With DFT-LDA, we obtain for HfNbGe2O8 [No. 119] (remark: doubtful) a density of states within about 0.4 eV of the Fermi energy of 0.316 states/eV per atom.
Calculations on MnSe2O6 [P21/c] (-1.5% uniaxial strain along [001]) with DFT (PBEsol) yield an orientationally averaged effective hole mass (harmonic average) of 3.241 m_0, a largest on-site spin moment of 2.672 Bohr magnetons, a total energy per atom referenced to zero strain of 0.508 meV atom⁻¹ and a longitudinal stress in uniaxial tension (+) or compression (−) of -0.694 GPa.